non-crystalline SiO$_2$ with F, in reconstructed form, one impact of a neutral 50 eV Ar atom, normal incidence, impact line 0.81 Å from a top F atom and 1.47 Å from a Si atom 1.3 Å below the top, slab at 0 K / r²SCAN molecular dynamics (remark: not checked against measurements; a longer run might end differently; one trajectory, not a mean; a learned potential made the glass) / relaxed vertical depth of the Ar left in or on the host, below its highest atom, negative above 0.2 Å / distance from the Ar that stays to the nearest O atom (after relaxing) 3.33 Å / number of original slab bonds still broken between the remaining atoms after relaxation 2 / N$_{new}$, new bonds in the slab between remaining atoms after relaxing 1